Simulation summary

Q: What does PBEsol on HSE06 geometries give for a native Si interstitial (Siᵢ) in 4H-SiC (4H polytype, charge -1, spin 1/2, about C1 symmetry, nucleus: Si with 4 C at 1.79 to 1.89 Å, 2.82 Å from the atom with the most spin) (remark: this charge is never the stable one; the isotropic part lacks core polarization)?
A: The A_iso(²⁹Si) is -17.8 MHz and the ²⁹Si anisotropic hyperfine parameter b (with A∥ = a + 2b) is -1.88 MHz.

Q: What does r2SCAN on HSE06 geometries give for the C–Au complex (C_Si–Au_Si) in diamond cubic Si (charge -1, spin 1, about C3v symmetry, nucleus: Si with 4 Si at 2.36 to 2.37 Å, 5.97 Å from the atom with the most spin, mean of 6 alike) (remark: the isotropic part lacks core polarization)?
A: The A_iso(²⁹Si) is -16.6 MHz and the ²⁹Si anisotropic hyperfine parameter b (with A∥ = a + 2b) is -2.23 MHz.

Q: What does PBEsol on HSE06 geometries give for a native Si interstitial (Siᵢ) in zinc-blende SiGe (an ordered alloy, charge +1, spin 1/2, about C1 symmetry, nucleus: Si with 3 Ge at 2.35 to 2.49 Å and 1 Si at 2.41 Å, with the most spin) (remark: this charge is never the stable one; sensitive to the k-mesh; rough, as it's sensitive to the k-mesh; the isotropic part lacks core polarization)?
A: The A_iso(²⁹Si) is -46.0 MHz and the ²⁹Si anisotropic hyperfine parameter b (with A∥ = a + 2b) is -23.3 MHz.

Q: What does PBEsol on HSE06 geometries give for the vacancy–C complex (V_O–C_N) in orthorhombic Si₂N₂O [Cmc2₁, orthorhombic] (charge +2, spin 1/2, about C1 symmetry, nucleus: Si with 1 O at 1.62 Å, 2 N at 1.72 Å and 1 C at 1.81 Å, 1.81 Å from the atom with the most spin) (remark: the isotropic part lacks core polarization)?
A: The A_iso(²⁹Si) is 30.2 MHz and the ²⁹Si anisotropic hyperfine parameter b (with A∥ = a + 2b) is -0.86 MHz.

Task: estimate the PBEsol on HSE06 geometries result for the vacancy–C complex (V_Si–C_Si) in low quartz (SiO₂) (charge -3, spin 1/2, about C1 symmetry, nucleus: Si with 4 O at 1.58 to 1.65 Å, 3.59 Å from the atom with the most spin) (remark: HSE06, which gave the structure, may spread the hole too far; the isotropic part lacks core polarization).
Answer: A_iso(²⁹Si) -24.4 MHz and ²⁹Si anisotropic hyperfine parameter b (with A∥ = a + 2b) -5.01 MHz

Q: What does DD-PBE0 on HSE06 geometries give for Y on Si's site in beta-Si3N4 [P63/m] (charge 0, spin 1/2, about Cs symmetry, nucleus: Si with 4 N at 1.71 to 1.75 Å, 1.73 Å from the atom with the most spin) (remark: the isotropic part lacks core polarization)?
A: The A_iso(²⁹Si) is 26.4 MHz and the ²⁹Si anisotropic hyperfine parameter b (with A∥ = a + 2b) is -0.26 MHz.